| crystal | space group | method | result |
|---|---|---|---|
| orthorhombic W<sub>2</sub>Nb<sub>3</sub>B<sub>6</sub> | Cmmm | DFT (r2SCAN) | stiffness matrix element C<sub>11</sub> 562 GPa; stiffness matrix element C<sub>12</sub> 196 GPa; stiffness matrix element C<sub>13</sub> 189 GPa; stiffness matrix element C<sub>22</sub> 551 GPa; stiffness matrix element C<sub>23</sub> 198 GPa; stiffness matrix element C<sub>33</sub> 527 GPa |
| La2Ni8RhAl | Cmmm | DFT (r2SCAN) | mean atomic volume 14.7 Å³/atom |